Computed values

r²SCAN gives Co1 Ir4 Ru3 (Amm2) a ΔHf of 0.05 eV atom⁻¹.

r²SCAN predicts that CsCl-type LaIn (Pm-3m) has a ΔHf of -0.64 eV atom⁻¹.

SCAN gives Bi1 Mg1 Sc1 (P4/nmm) (remark: doubtful: it includes the strain energy of another functional's geometry) a ΔHf of -0.46 eV atom⁻¹.

SOGGA gives Ti6C3N (C2) a ΔHf of -1.04 eV atom⁻¹.